Calculated properties

Q: What does r2SCAN give for magnesium-doped GaN with a dopant concentration of 10^17.4 cm⁻³, annealed at 1100 °C after growth at 1100 °C, an anion share of 1 and a hydrogen partial pressure of 10^0 bar (remark: hydrogen from H2 or its compound with the anion, whichever gives it the lower chemical potential)?
A: The E_F(300 K) is 0.196 eV and the acceptor level measured from the valence-band edge is 0.218 eV.